According to r²SCAN, a (112)-oriented Ca3V2O8 surface (space group #98) has an ionization energy of 5.82 eV.
At the r2SCAN+rVV10 level, a (102)-oriented ordered In0.25Al0.75Sb surface (space group #121) shows an ionization energy of 5.04 eV.
At the r²SCAN level, a (101)-oriented BeGe2B2O8 surface (space group #142) shows an ionization energy of 7.46 eV.
According to r²SCAN, a (0001)-oriented Ba3P2Te6 surface (space group #167) has an ionization energy of 4.53 eV.